Calculated properties

Crystal & Symmetry & System & Method & Result \\
\hline
CuAu-ordered GaP$_{0.5}$As$_{0.5}$ & - & under biaxial strain of -3% in the (001) plane & DFT-PBE & atomic volume 21.8 Å³/atom \\
tetragonal WMoN (tungsten molybdenum nitride) & I4$_1$md, no. 109 & uniaxial [110] strain of +2% & LAK & DOS near E$_F$ (about ±0.2 eV) 0.544 states/eV per atom \\
PbRuSe4 & Cmmm & - & vdW-DF-cx & calculated E$_g$ 0.00 eV \\
Ge$_2$SiP$_3$ & - & sheet, under an in-plane biaxial strain of +1.5% & HSE06@PBE & ionization potential (IP) 6.06 eV \\